DFT results

According to WC, the (001) surface of Pt2Mo-type VNi2 (film thickness 3.8 Å) has a surface energy of 3.48 J/m2.
According to PBE+rVV10L, the (11-20) surface of SrGa2H2 in P-3m1, #164 (film thickness 8.9 Å) (remark: doubtful) has a density of states within about 0.2 eV of the Fermi energy of 0.206 states/eV per atom.
According to PBEsol, Hf3CrN4 in P4/mmm, #123 has a density of states within about 0.4 eV of the Fermi energy of 0.340 states/eV per atom, a spin polarization near the Fermi level of 11.63 % and a maximum site-projected spin moment of 2.574 Bohr magnetons.
At the r²SCAN level, Al4PAsSb2 in Cm, #8 shows a min. internuclear distance of 2.376 Å.